* SnSSe (P$\bar{3}$m1): r2SCAN DOS within ~0.2 eV of E$_{F}$ 0.383 states/eV per atom
* Fe4Co3Ni (Cmmm), -0.5% biaxial strain in the (001) plane: WC DOS within ~0.2 eV of E$_{F}$ 1.014 states/eV per atom, electron spin polarization in an energy window around E$_{F}$ -71.05 %, maximum local spin moment 2.680 μB
* PbSiGe$_{2}$ (P$\bar{4}$m2): LAK DOS within ~0.2 eV of E$_{F}$ 0.052 states/eV per atom
* CuH$_{4}$GaO$_{4}$ (P2/m): PBE+D3 (remark: doubtful) DOS within ~0.2 eV of E$_{F}$ 0.155 states/eV per atom
* Zn$_{2}$LaTaN$_{4}$ (zinc lanthanum tantalum nitride) (I$\bar{4}$m2): PBEsol DOS within ~0.2 eV of E$_{F}$ 0.027 states/eV per atom
* Pb$_{4}$As (lead arsenide) (I4/mmm): PBE+rVV10L DOS within ~0.2 eV of E$_{F}$ 0.505 states/eV per atom
* BaCrSb$_{2}$ (barium chromium antimonide) (I4/mmm), ε_[001] = +1.5%, uniaxial: r2SCAN DOS within ~0.2 eV of E$_{F}$ 0.627 states/eV per atom, maximum local spin moment 3.745 μB
* LiIn$_{2}$Ge$_{2}$ (lithium indium germanide) (I4$_{1}$/amd): WC (remark: doubtful) DOS within ~0.2 eV of E$_{F}$ 0.343 states/eV per atom
* Zr$_{2}$CN (R$\bar{3}$m): PW91 DOS within ~0.2 eV of E$_{F}$ 0.251 states/eV per atom, mean Fermi speed 8.169 10⁵ m/s
* ZrTiSi$_{2}$ (zirconium titanium silicide) (Pmmm): optB88-vdW DOS within ~0.2 eV of E$_{F}$ 0.544 states/eV per atom, mean Fermi speed 4.001 10⁵ m/s
* LaAu2 (P6/mmm): r2SCAN DOS within ~0.2 eV of E$_{F}$ 0.741 states/eV per atom, mean Fermi speed 4.758 10⁵ m/s
* NaMoO$_{2}$ (sodium molybdenum oxide) (R$\bar{3}$m), -1.2% (0001) biaxial strain: PBE DOS within ~0.2 eV of E$_{F}$ 0.262 states/eV per atom, mean Fermi speed 6.241 10⁵ m/s, E$_{strained}$ − E$_{unstrained}$ 3.546 meV/atom, average in-plane stress (tensile positive) -4.670 GPa